DFT (r2SCAN) run on Mn impurity at the Σ7 (321)[1̄11] symmetric tilt grain boundary of face-centered cubic Rh, one Rh atom replaced by solute per 0.81 nm² of GB, 1.9 Å from the boundary plane (remark: this method missed its lab check) finished: ΔE_seg (bulk Rh substitutional reference, negative = exothermic segregation) = -0.05 eV